* amorphous InGaZnO4, Zn atom (bonded to 4 O; 2.35 Å from the defect) at interstitial H (charge +1; as a hydroxyl; nearest metals Zn at 2.3 Å, Zn at 2.6 Å, Zn at 2.6 Å, Zn at 2.7 Å and Ga at 2.8 Å): r²SCAN (remark: such values missed their lab check; a learned potential made the glass) C_Q(⁶⁷Zn) -17.5 MHz, ηQ 0.65